Simulation summary

compound, case, theory, remark, "Eb,p (classical, CC diagram, q = +2 before capture) [eV]", "activation barrier for capture of a hole at charge +2, Marcus model [eV]"
baddeleyite-type hafnium oxide, "Rh in an interstitial position (Rh_{i}), net spin moment: 0 μB for charge +3, 1 μB for charge +2", HISS, "a lower electronic state was found; an unsure charge correction; the host also self-traps holes; such barriers missed their lab check, and real ones can be far lower", 0.00, 0.02